Crystal & Space group & Case & Method & Remark & Result \\
\hline
rutile (TiO₂) & - & Au substituting for Ti (Au_Ti), net magnetization 1 μB (q = -2), 0 μB (q = -3), metastable geometry for q = -2 & r²SCAN & depends on the cell's size; a lower state was found; such values missed their lab check & relaxation energy in charge state -2, from the equilibrium geometry of charge state -3 0.60 eV; Huang–Rhys factor in charge state -2, starting from the geometry of charge state -3 13; effective vibrational energy ħΩ of the charge -2 state along the -2/-3 configuration coordinate 34 meV; relaxation energy in charge state -3, from the equilibrium geometry of charge state -2 0.52 eV; Huang–Rhys factor in charge state -3, starting from the geometry of charge state -2 12; effective vibrational energy ħΩ of the charge -3 state along the -2/-3 configuration coordinate 27 meV \\
alpha-Al2O3 & R-3c & Os on Al's site, charge -2, spin 1/2, about C1 symmetry, nucleus: O with 4 Al at 1.84 to 2.01 Å, 3.2 Å from the atom with the most spin & r2SCAN on HSE06 geometries & this charge is never the stable one & ¹⁷O NQCC 1.95 MHz; integrated spin magnetization in the atom's Voronoi volume 0.007 electrons \\
hydrogen-passivated Ge(100)-2×1 surface with a single H on every dimer atom & - & O atom (in HO3; bonded to 2 O) of reacted O3 (turned into HO3 (with H from the slab, on Ge)), coverage 0.78 × 10¹⁴ cm⁻² & r2SCAN ΔSCF on r2SCAN+rVV10 geometries & not checked against measurements; other products may be lower & initial-state part of the O 1s shift (relative to O bonded to 2 O in gaseous O3) -5.21 eV \\
alpha-quartz SiO2 & P3221 & B on Si's site next to P on Si's site, net spin 1 μB at charge +1 and 0 μB at charge 0, in a metastable form at charge 0 & HSE & such energies were too low in their lab check & classical (Franck-Condon) emission energy for radiative electron capture at charge +1 5.51 eV; vertical optical transition energy for hole ionization at q = +1 2.31 eV \\
C & Fd-3m & Mg on C's site next to interstitial H, charge 0, spin 1/2, about Cs symmetry, nucleus: C with 4 C at 1.50 to 1.55 Å, 2.33 Å from the atom with the most spin, mean of 2 alike & HSE & - & isotropic ¹³C hyperfine coupling constant 13.7 MHz; dipolar ¹³C hyperfine coupling constant T (A∥ = a_iso + 2T) 2.76 MHz; integrated spin magnetization in the atom's Voronoi volume 0.019 electrons; spin-up minus spin-down s occupation in the atom's PAW sphere 0.002 electrons; Np↑ − Np↓ in the atom's PAW sphere 0.013 electrons \\
baddeleyite (ZrO₂) & - & Si–Nb complex (Si_Zr–Nb_Zr), charge +1, atom: O with 1 Si at 1.69 Å and 3 Zr at 2.41 to 2.84 Å, 1.7 Å from the defect & r2SCAN ΔSCF & such values missed their lab check & O 1s core-level shift relative to the same site in the perfect crystal 0.58 eV; O 1s binding energy minus its site-averaged value in the defect-free lattice 0.80 eV; initial-state contribution to the O 1s core-level shift relative to the same site in the perfect crystal 0.32 eV; core-hole screening component of the oxygen 1s XPS chemical shift vs. the same crystallographic site in the defect-free crystal 0.26 eV \\
(112̄0)-plane 180° domain wall of wz-Al₀.₆₆₇Mg₀.₁₆₇Zr₀.₁₆₇N & - & armchair IDB, one random alloy configuration, 240 sites & HSE06 on r2SCAN+rVV10 geometries & not checked against measurements & EDW 225 mJ/m²; average Peierls-type barrier for one-step motion of a flat domain wall 151 mJ/m² \\
interstitial H near the interfaces of the Si(110)/SiO₂/HfO₂ stack & - & 0.1 Å into the Si from interface 1, the upper (110) face of Si against SiO2, bonded to 1 O at charge +1, bonded to 1 Si at charge -1, Fermi level at the VBM of Si, against H2 molecules & r²SCAN & one site in one model; its depth differs with its charge; not checked against measurements & ΔHf (q = +1) 0.38 eV \\